Calculated properties

formula	symmetry	case	method	result
monoclinic HfO2	P21/c	N on O's site next to Sc on Hf's site, charge +1, spin 1/2, on the O site with 3 Hf at a mean 2.08 Å, about C1 symmetry, nucleus: O with 2 Hf at 2.02 to 2.10 Å and 1 Sc at 2.10 Å, 2.63 Å from the atom with the most spin	HSE	isotropic ¹⁷O HFCC -4.96 MHz; A_dip(¹⁷O) (A∥ = A_iso + 2A_dip) -3.96 MHz; ¹⁷O quadrupolar coupling constant C_Q 0.37 MHz; asymmetry parameter η 0.19; spin-up minus spin-down electron count in the atom's Voronoi cell 0.025 electrons; s-orbital spin population in the atom's PAW sphere 0.001 electrons
α-aluminum oxide	R-3c, #167	substitutional Hg on the Al site, charge +2, spin 1/2, about C1 symmetry, nucleus: O with 3 Al at 1.87 to 2.04 Å and 1 Hg at 2.18 Å, with the most spin	DD-PBE0 on HSE06 geometries	isotropic ¹⁷O HFCC -45.7 MHz; A_dip(¹⁷O) (A∥ = A_iso + 2A_dip) -58.7 MHz; ¹⁷O quadrupolar coupling constant C_Q -5.77 MHz; spin-up minus spin-down electron count in the atom's Voronoi cell 0.338 electrons